DFT results

BaLaAlS4 (P21/m), Sc dopant on a La site (Sc_La), 1 in 4 by HISS → theoretical largest eigenvalue gap in the neighborhood of the Fermi level 3.103 eV, theoretical energy gap between occupied and unoccupied states 3.103 eV
4H-zinc(II) sulfide by HSE06 → theoretical largest eigenvalue gap in the neighborhood of the Fermi level 3.343 eV, theoretical energy gap between occupied and unoccupied states 3.343 eV; vs expt.: band gap = 3.85 eV (4H)
Ga2S2Te (I41md), As dopant on a S site (As_S), 1 in 12 by HSE12s → theoretical largest eigenvalue gap in the neighborhood of the Fermi level 2.482 eV, theoretical energy gap between occupied and unoccupied states 0.000 eV
rutile SnO2 (P42/mnm) by LDA → theoretical largest eigenvalue gap in the neighborhood of the Fermi level 0.919 eV, theoretical energy gap between occupied and unoccupied states 0.919 eV; vs expt.: band gap = 3.6 eV (bulk)
In3Ga3Al2P8 (P222) by DD-RSH-CAM+SOC → theoretical largest eigenvalue gap in the neighborhood of the Fermi level 2.169 eV, theoretical energy gap between occupied and unoccupied states 2.169 eV
BaOsCoO6 (P312) by r2SCAN → theoretical largest eigenvalue gap in the neighborhood of the Fermi level 0.579 eV, theoretical energy gap between occupied and unoccupied states 0.579 eV
InGaAl4As6 (P3m1) by HSE06 → theoretical largest eigenvalue gap in the neighborhood of the Fermi level 1.388 eV, theoretical energy gap between occupied and unoccupied states 1.388 eV
tantalum(V) oxide (Pmmn), Y dopant on a Ta site (Y_Ta), 12.5% Y by HSE06 (remark: doubtful: the moment doesn't fit the electron count, so bands are partly filled on this k-mesh) → theoretical largest eigenvalue gap in the neighborhood of the Fermi level 1.516 eV, theoretical energy gap between occupied and unoccupied states 0.000 eV, total magnetization of the cell 1.556 μ_B, maximum local spin moment 0.685 μ_B; vs expt.: undoped Ta2O5 (phase not stated): band gap = 4.0 eV (approximate)
ScAuO3 (Cmmm), Zn dopant on an Au site (Zn_Au) (site 2 of 2), 1 in 6 by LC-ωPBE (remark: doubtful) → theoretical largest eigenvalue gap in the neighborhood of the Fermi level 5.938 eV
Sc4In3N7 (Immm), Ge dopant on an In site (Ge_In) (site 2 of 2), 1 in 6 by HSE06 → theoretical largest eigenvalue gap in the neighborhood of the Fermi level 2.279 eV, theoretical energy gap between occupied and unoccupied states 0.000 eV
thortveitite (Sc2Si2O7) (C2/m), Mn substituting for Si, 1 in 6 by rSCAN → theoretical largest eigenvalue gap in the neighborhood of the Fermi level 1.305 eV, theoretical energy gap between occupied and unoccupied states 1.305 eV
ilmenite-type ZnGeO3 (R-3), Hf substituting for Zn, 1 in 8 by rev-vdW-DF2 → theoretical largest eigenvalue gap in the neighborhood of the Fermi level 1.714 eV, theoretical energy gap between occupied and unoccupied states 0.973 eV